DFT results

Task: estimate the rev-vdW-DF2//r2SCAN+rVV10 result for bis(ethylcyclopentadienyl)ruthenium adsorbed on a full inhibitor layer of 1,3-diisopropylimidazol-2-ylidene (bound by IiPr + H* → C9H17N2*; 0.7 per nm²) on methylated a-SiO2 representing SiOCH, with surface densities of 2.8 nm⁻² for Si-CH3 and 1.4 nm⁻² for OH (1.45 nm² supercell) (remark: not checked against measurements; one patch of a glass that a learned potential made; the slab may have a lower form).
Answer: molecular adsorption energy (negative if bound) -0.79 eV

Task: estimate the r2SCAN+rVV10//rev-vdW-DF2 result for the reaction Ru(PhEt)* → Ru* + PhEt* on Ru(0001) (PhEt: ethylbenzene) (remark: this method puts whole depositions too far uphill).
Answer: reaction energy (each species adsorbed separately) -0.45 eV

Q: What does PBEsol on HSE06 geometries give for the point defect Li_{Hf} in monoclinic HfO2 (P2_1/c) (charge -2, spin 1/2, about C1 symmetry, nucleus: O with 2 Hf at 2.14 to 2.21 Å and 1 Li at 2.18 Å, with the most spin) (remark: this charge is never the stable one)?
A: The isotropic ¹⁷O hyperfine coupling a is -21.0 MHz, the axial ¹⁷O hyperfine coupling b (A∥ = a + 2b) is -94.9 MHz, the quadrupole coupling eQVzz/h of ¹⁷O is -10.9 MHz and the net spin on the atom (in its Voronoi cell) is 0.655 electrons.

Q: What does transition-state theory on r2SCAN+rVV10 give for the reaction MoCl5 → MoCl4* + Cl* at a full inhibitor layer of trimethoxy(propyl)silane (bound by Si(nPr)(OMe)3 → SiC5H13O2* + CH2O* + ½ H2; 2.0 per nm²) on bare W(110) (1.48 nm² cell, gas at 10 Pa) (remark: not checked against measurements; an unconfirmed saddle; the reference layer relaxed to a lower form; with estimated vibrations)?
A: The Arrhenius activation energy of the reaction from the adsorbed state (400 °C) is 0.78 eV, the log10 of the prefactor of the reaction from the adsorbed state in s⁻¹ (400 °C) is 13.2, the log10 of the rate constant of the reaction from the adsorbed state in s⁻¹ (400 °C) is 7.4, the log10 of the reverse rate constant in s⁻¹ (400 °C) is 9.5 and the log10 of the forward rate per site in s⁻¹, ignoring the reverse reaction (400 °C) is 4.1.